DFT results

- Cd4STe3 [P-4m2]: PET-MAD-S 1.6 (machine-learned potential) atomic volume 32.5 A^3/atom
- Ge5Si9 [R3m]: PET-MAD-S 1.6 (machine-learned potential) ΔEf 0.01 eV per atom